[DFT-PBEsol] spinel nickel orthogermanate, 4 GPa (remark: without LO-TO splitting): ω_max(Γ) = 694 1/cm
[DFT-HSE06] PtCuAgSb [F-43m] (remark: without LO-TO splitting): ω_max(Γ) = 136 1/cm